Calculations on Ni7Sn8 (P2/m) with r²SCAN with the coupling to phonons yield a Sommerfeld coefficient γ in r2SCAN of 16.18 mJ/(mol K²).
With r²SCAN+D4, we obtain for Sb3AsTe6 (Cm, #8) a net moment of 0.0 μB per atom.
With G₀W₀@r²SCAN, we obtain for Na5AsSe4Br2 (Amm2, #38) (gap: G0W0, wavelength: 589, thickness: 500) a computed band gap by G0W0 to which the spectrum is moved of 3.14 eV.
With r²SCAN, we obtain for Nd11Rh4Cd9 (Cmmm) a density of 8.07 g/cm³, an energy above competing phases of -36 meV/atom and a states at Fermi level of 0.62 per eV per atom.
Calculations on FeGeSbO6 (P4_2nm, #102) with r²SCAN+U yield a shear modulus of 118 GPa and a Young's modulus of 301 GPa.
With HSE06, we obtain for BaZnBO3F (P-6, #174) a computed least direct gap of 6.10 eV.
Calculations on tetragonal spinel Cr2CuO4 (temperature: 300) with HSE06 yield a share of the heat-carrying phonons' scattering that is by four-phonon collisions at 300 K by the Boltzmann equation in HSE06 of 7.0 % and a free path beyond which half of the heat is carried at 300 K by the Boltzmann equation in HSE06 of 17.6 nm.
Calculations on RhSbSe (P2_13, #198) with strained cells' stresses (r²SCAN) yield a longitudinal modulus, as AMSET was given it of 223 GPa.
With Boltzmann equation in r²SCAN, we obtain for Hf2Ba3O7 (I4/mmm, #139) a share of the lattice thermal conductivity that is tunnelling between modes at 300 K by the Boltzmann equation in r2SCAN of 9.00 %, a ratio of the best direction's lattice thermal conductivity to the worst's at 300 K by the Boltzmann equation in r2SCAN of 1.90, a lattice thermal conductivity in its worst direction at 300 K by the Boltzmann equation in r2SCAN of 2.70 W/(m K), a mean width of the phonons, as a share of their frequency, at 300 K by the Boltzmann equation in r2SCAN of 2.79 % and a mean lattice thermal conductivity in r2SCAN at 300 K of 4.31 W/(m K).
Calculations on Mg3Si4O10(O2) (Cc) with DD-r²SCANH yield a computed band gap of 8.5 eV.
With PBEsol, with HSE06's band energies, we obtain for rock-salt BaO an acoustic phonons' share of the electrons' resistance, to the nearest 5% of 5 %, a momentum relaxation time of electrons of 13 fs, an electron mobility from full matrix elements, along the best axis of 45 cm²/(V s), a size of the Seebeck coefficient with 10¹⁸ electrons per cm³, by that model of 460 μV/K, an electrons' density-of-states mass on HSE06's bands of 1.16 mₑ and an acoustic phonons' share of the holes' resistance, to the nearest 5% of 5 %.
With r²SCAN+rVV10, we obtain for InNd3S6 (Pnnm, #58) (remark: 4f moments left out) a net moment of 0.0 μB per atom.